First-principles data

Bi₃CuBa (space group Pmn2₁, no. 31)
functional: r²SCAN+rVV10
interband ε2 (0.5 eV): 64
interband ε2 (0.75 eV): 50
interband ε2 (1 eV): 40
interband ε2 (1.25 eV): 36
interband ε2 (1.5 eV): 24
interband ε2 (2 eV): 17